{"formula": "P1 Pd5 Zn1(100) surface", "sg": "P4/mmm", "case": "Pd3P-terminated, with Pd2Zn beneath", "xc": "DFT (r2SCAN)", "work function Φ [eV]": 4.9}
{"formula": "Sr2Pd2Al", "sg": "Fdd2", "case": "(100) surface, ending in Al over Sr", "xc": "DFT (r2SCAN)", "work function Φ [eV]": 3.0}
{"formula": "MgMo2Si2", "sg": "P4/mbm", "case": "(100) surface, ending in Mg over Si", "xc": "DFT (r2SCAN)", "work function Φ [eV]": 3.4}
{"formula": "Al8 Dy1 Fe4(100) surface", "sg": "I4/mmm", "case": "Al-terminated, with Al and 4 Fe beneath", "xc": "DFT (r2SCAN)", "work function Φ [eV]": 4.4}
{"formula": "La5 Si3(112) surface", "sg": "I4/mcm", "case": "terminated by a half layer of La, with La beneath", "xc": "DFT (r2SCAN)", "work function Φ [eV]": 2.5}
{"formula": "Cr4 La3 O12 Sr1(110) surface", "sg": "Cm", "case": "terminated by 2 O, with O and La2Cr2 beneath", "xc": "DFT (r2SCAN)", "work function Φ [eV]": 4.9}
{"formula": "half-Heusler TaCoSn(311) surface", "case": "Sn-terminated, with Ta beneath", "xc": "DFT (r2SCAN)", "work function Φ [eV]": 4.2}
{"formula": "Cu2 Ge1 S2 Se2 Zn1(010) surface", "sg": "Fmm2", "case": "Cu2Se2-terminated, with ZnGeS2 beneath", "xc": "DFT (r2SCAN)", "work function Φ [eV]": 5.5}
{"formula": "In2 Pt1 Sr2(001) surface", "sg": "C2/m", "case": "In-terminated, with Sr beneath", "xc": "DFT (r2SCAN)", "work function Φ [eV]": 3.5}
{"formula": "UTcC2", "sg": "Pnma", "case": "(111) surface, ending in C (out of UC) over U, Tc, C, Tc, U (out of UC) and 4 C", "xc": "DFT (r2SCAN)", "work function Φ [eV]": 3.6}
{"formula": "Ho2 Zn17(10-11) surface", "sg": "R-3m", "case": "Zn-terminated, with 2 Zn beneath", "xc": "DFT (r2SCAN)", "work function Φ [eV]": 4.2}
{"formula": "O5 Sr2 Ti2(110) surface", "sg": "Imma", "case": "SrO-terminated, with TiO2 beneath", "xc": "DFT (r2SCAN)", "work function Φ [eV]": 1.9}
{"formula": "TiTa5C3", "sg": "C2/m", "case": "(001) surface, ending in half a plane of C over Ta, Ta2C and Ta", "xc": "DFT (r2SCAN)", "work function Φ [eV]": 4.7}
{"formula": "ScTe (scandium monotelluride)", "sg": "P63/mmc", "case": "(10-11) surface plane, Te-terminated, with Sc and Te beneath", "xc": "DFT (r2SCAN)", "work function Φ [eV]": 3.5}
{"formula": "Co8Zn", "sg": "I4/mmm", "case": "(100) surface, ending in half a plane of Co2Zn over 3 Co", "xc": "DFT (r2SCAN)", "work function Φ [eV]": 4.6}
{"formula": "Hf3 In2 Zr3(100) surface", "sg": "Pmmm", "case": "HfZr3-terminated, with Hf2In2 beneath", "xc": "DFT (r2SCAN)", "work function Φ [eV]": 4.0}
{"formula": "La3Mn4Sn4", "sg": "Immm", "case": "(001) surface, ending in half a plane of La over 2 Mn", "xc": "DFT (r2SCAN)", "work function Φ [eV]": 2.7}
{"formula": "Ba1 Ca2 Mg9(0001) surface", "sg": "R-3m", "case": "BaMg2-terminated, with 3 Mg beneath", "xc": "DFT (r2SCAN)", "work function Φ [eV]": 3.3}
{"formula": "Al2 Pd3 Sr1(10-10) surface", "sg": "P6/mmm", "case": "SrPd-terminated, with Al beneath", "xc": "DFT (r2SCAN)", "work function Φ [eV]": 3.2}
{"formula": "Zr2TiTe6", "sg": "C2/m", "case": "(40-1) surface, ending in Te over Te, Zr, Te and Ti", "xc": "r²SCAN+rVV10", "work function Φ [eV]": 5.3}
{"formula": "A-site-ordered perovskite YCu3Mn4O12(211) surface", "sg": "Im-3", "case": "O-terminated, with YMn (out of YCuMn2), O, O and O beneath", "xc": "DFT (r2SCAN)", "work function Φ [eV]": 5.3}
{"formula": "Nb3S5", "sg": "P1", "case": "(100) surface, ending in Nb over S, S, NbS, S and NbS", "xc": "DFT (r2SCAN)", "work function Φ [eV]": 4.6}
{"formula": "Ba2 Mn1 Pd3 Sb4(001) surface", "sg": "P-4m2", "case": "terminated by a half layer of Ba, with Sb beneath", "xc": "r²SCAN+rVV10", "work function Φ [eV]": 2.3}
{"formula": "Ag1 Pd1 Pt1 Zn1(001) surface", "sg": "P4mm", "case": "Pt-terminated, with Zn beneath", "xc": "DFT (r2SCAN)", "work function Φ [eV]": 5.5}